DFT-r2SCAN predicts that titanium substituting for silicon adjacent to gallium substituting for silicon in 4H-silicon carbide (4H, q = -1, Si site with 4 C at 1.89–1.90 Å and Si site with 4 C at 1.88–1.89 Å) (remark: such values missed their lab check) has an initial-state C 1s binding-energy shift from the perfect crystal (one atom 1.2 Å from the defect's centre) of -1.01 eV, an initial-state C 1s binding-energy shift from the perfect crystal (mean over 2 atoms 2.5 Å from the defect's centre, the lower in value of 2 sorts there) of -0.83 eV, an initial-state C 1s binding-energy shift from the perfect crystal (mean over 2 atoms 2.5 Å from the defect's centre, the higher in value of 2 sorts there) of -0.74 eV, an initial-state Si 2p binding-energy shift from the perfect crystal (one atom 2.7 Å from the defect's centre) of -0.50 eV, an initial-state C 1s binding-energy shift from the perfect crystal (one atom 3.4 Å from the defect's centre, the lower in value of 2 sorts there) of -0.77 eV and an initial-state C 1s binding-energy shift from the perfect crystal (one atom 3.4 Å from the defect's centre, the higher in value of 2 sorts there) of -0.69 eV.